| Crystal | Space group | System | Method | Remark | Result |
|---|---|---|---|---|---|
| SrCaO2 | I41/amd | (001) surface, ending in O over SrCa | r²SCAN | - | position of filled surface states above the valence band edge 0.24 eV; depth of empty surface states below the conduction band minimum 0.66 eV; half the trace of the surface stress tensor (tensile positive) 1.9 N/m |
| (001)-oriented Lu2TiO5 surface | Pnma, no. 62 | terminated by O over Lu | r²SCAN | - | position of filled surface states above the valence band edge 0.91 eV; half the trace of the surface stress tensor (tensile positive) 2.2 N/m |
| (101)-oriented PrZnSbO surface | P4/nmm, no. 129 | terminated by Sb over ZnO | r²SCAN | 4f levels left out | position of filled surface states above the valence band edge 0.32 eV; half the trace of the surface stress tensor (tensile positive) 0.6 N/m |
| Ca2LaRuO6 | Pc | (010) surface, ending in O over O and CaO | r²SCAN | - | position of filled surface states above the valence band edge 0.19 eV; half the trace of the surface stress tensor (tensile positive) 0.3 N/m |
| Hf(SeO3)2 (hafnium selenite) | P21/c, no. 14 | (10-2) surface plane, terminated by O over O and O | r²SCAN | - | position of filled surface states above the valence band edge 1.04 eV; half the trace of the surface stress tensor (tensile positive) 0.9 N/m |
| Gd2Si2O7 (gadolinium pyrosilicate) | P21/c, no. 14 | (010) surface plane, terminated by O (out of GdO) over a half layer of O, a half layer of O, Si, O, Gd (out of GdO) and GdSiO | r²SCAN | - | position of filled surface states above the valence band edge 0.35 eV; depth of empty surface states below the conduction band minimum 0.30 eV; half the trace of the surface stress tensor (tensile positive) 1.7 N/m |
| CaTa2O6 (calcium metatantalate) | Pm-3, no. 200 | (100) surface plane, terminated by a half layer of CaO2 over 2 O | r²SCAN | - | position of filled surface states above the valence band edge 0.24 eV; mean surface stress (f_xx + f_yy)/2 (tension positive) 1.7 N/m |
| Ni2V2O7 (nickel pyrovanadate) | P21/c, no. 14 | (100) surface plane, terminated by O over O | r2SCAN+U | - | position of filled surface states above the valence band edge 0.43 eV; half the trace of the surface stress tensor (tensile positive) -0.2 N/m |
| (001)-oriented RbAuO surface | I4/mmm, no. 139 | terminated by RbAuO over RbAuO | r²SCAN | - | position of filled surface states above the valence band edge 0.34 eV; half the trace of the surface stress tensor (tensile positive) 0.3 N/m |
| (010)-oriented BiV3O9 surface | C2221, no. 20 | terminated by 2 O over 2 V | r²SCAN | - | position of filled surface states above the valence band edge 0.45 eV; half the trace of the surface stress tensor (tensile positive) 0.2 N/m |
| (10-10)-oriented Sn6SiO8 surface | P63mc, no. 186 | terminated by Sn over O | r²SCAN | - | position of filled surface states above the valence band edge 0.27 eV; half the trace of the surface stress tensor (tensile positive) -0.8 N/m |
| (001)-oriented Ru2SeS3 surface | P21, no. 4 | terminated by SeS over 2 Ru | r²SCAN | - | position of filled surface states above the valence band edge 0.14 eV; half the trace of the surface stress tensor (tensile positive) 0.8 N/m |
| AlN (aluminum nitride) | P42/mnm, no. 136 | (110) surface plane, terminated by a half layer of Al2N2 over AlN | r²SCAN | - | position of filled surface states above the valence band edge 0.56 eV; depth of empty surface states below the conduction band minimum 0.80 eV; half the trace of the surface stress tensor (tensile positive) -1.1 N/m |
| (011)-oriented Pd(SeO3)2 surface | P21/c, no. 14 | terminated by O over Se and O | r²SCAN | - | position of filled surface states above the valence band edge 0.60 eV; depth of empty surface states below the conduction band minimum 0.87 eV; half the trace of the surface stress tensor (tensile positive) 0.2 N/m |
| (10-10)-oriented BaSrVF6 surface | P-31c, no. 163 | terminated by Sr (out of SrVF2) over 2 F, VF2 (out of SrVF2) and 2 F | r2SCAN+U | - | position of filled surface states above the valence band edge 0.62 eV; half the trace of the surface stress tensor (tensile positive) 0.2 N/m |
| petedunnite (CaZnSi2O6) | C2/c, no. 15 | (11-1) surface plane, terminated by Si over 2 O | r²SCAN | - | position of filled surface states above the valence band edge 0.19 eV; depth of empty surface states below the conduction band minimum 0.56 eV; half the trace of the surface stress tensor (tensile positive) -1.5 N/m |